We ran r2SCAN molecular dynamics on the recoil ejection of Ru from the surface of Ru(0001), with a full layer of H in fcc hollows (kick along the outward normal to the Ru atom, which has 9 Ru-Ru and 3 Ru-H bonds to the surface and lies 1.04 Å below the highest atom, 1.01 nm² cell at 0 K, one trajectory after a recoil of 8.639 eV) and found that its perpendicular kinetic energy E⊥ of Ru at 13.99 fs is 7.50 eV, its perpendicular kinetic energy E⊥ of Ru at 27.19 fs is 6.43 eV, its perpendicular kinetic energy E⊥ of Ru at 42.59 fs is 5.21 eV, its perpendicular kinetic energy E⊥ of Ru at 57.99 fs is 4.16 eV, its perpendicular kinetic energy E⊥ of Ru at 77.79 fs is 2.72 eV and its perpendicular kinetic energy E⊥ of Ru at 104.19 fs is 1.46 eV.